Calculated properties

| crystal | space group | method | formation enthalpy [eV atom⁻¹] |
|---|---|---|---|
| Sc3SeTe2 | Immm | HSE06 | -1.4 |
| CaPdAu6 | I4/mmm | PET-MAD-S 1.6 (machine-learned potential) | -0.3 |